DFT results

r2SCAN predicts that sapphire (Al2O3) has an electron density-of-states effective mass of 0.40 m_e, a 300 K effective density of conduction-band states NC of 6.3e+18 cm⁻³, an energy offset of the second conduction band from the first of 2.91 eV, a hole eff. mass of 3.4 m_e, a m*_DOS,h of 5.6 m_e and an effective density of states for holes at room temperature of 3.3e+20 cm⁻³.
r2SCAN predicts that B5La2Ru3 in C2 has an absorptive part of the interband relative permittivity at 0.5 eV of 31, an absorptive part of the interband relative permittivity at 0.75 eV of 25, an absorptive part of the interband relative permittivity at 1 eV of 25, an absorptive part of the interband relative permittivity at 1.25 eV of 22, an absorptive part of the interband relative permittivity at 1.5 eV of 22 and an absorptive part of the interband relative permittivity at 2 eV of 17.
r2SCAN gives CHf2Ni2Rh4 in I4/mmm a bulk modulus of 233 GPa.
r2SCAN predicts that Zr3TiNb3N8 in R-3m has a formation energy of -1.58 eV/atom.